Simulation summary

* Pa₃C₄ (I-43d): r²SCAN density 11.85 g/cm³, energy above competing phases 325 meV/atom, cohesive energy 7.25 eV/atom, states at Fermi level 0.88 per eV per atom
* ZnAlGeN₃ (P2₁): r²SCAN volume 11.0 Å³/atom
* Co2Rh (Pnma), (210) surface: r²SCAN work function 4.78 eV
* SrFe₂S₄ (I422): HSE06 calculated band gap 2.37 eV